Computed values

PBE predicts that a (11-20) film of TaN (about 9 Å thick, with Mo for the outermost Ta) has a work function of 4.45 eV.
PBE gives the (110) surface plane of zinc-blende CdO (10.9 Å film) an ionization energy of 5.68 eV.
PBEsol gives a neutral N vacancy (VN) (site 2 of 8) in ordered Sn0.5Ge1.5SiN4 in Pm (28-atom cell) a mean outward shift of the defect site's first shell of neighbours of -0.129 Å and a largest shift of a host atom of 0.627 Å.
PBEsol predicts that the (100) surface plane of ordered Mg0.8Zn0.2O in C2/m (8.6 Å film) has an electron affinity of 4.23 eV.